DFT results

formula; case; method; remark; result
CO adlayer on Al-terminated D0₂₃ ZrAl3(110); in-plane cell area 1.47 nm²; r²SCAN+rVV10//rev-vdW-DF2; "not checked against measurements; at best metastable in rev-vdW-DF2; a forced packing, past saturation"; "average adsorption energy per adsorbate at a coverage of 14.3 nm⁻² (negative if bound) -0.59 eV; average adsorption energy per adsorbate at a coverage of 16.3 nm⁻² (negative if bound) -0.43 eV"
Si(110) covered with hydrogen except at the reacting site; "band of the symmetric C-H stretch of CH3 bonded to Ga (mixed with the symmetric C-H stretch of CH3 bonded to Si; 2 modes per cell) at the reacting site after the step Ga(CH3)3(g) → Ga(CH3)2* + CH3* (at two bonded surface atoms (bare Si and bare Si)), in-plane cell area of 1.3 nm²"; PBEsol; the product may have lower forms; intensity-weighted ⟨ν̃_harm⟩ 2947 cm⁻¹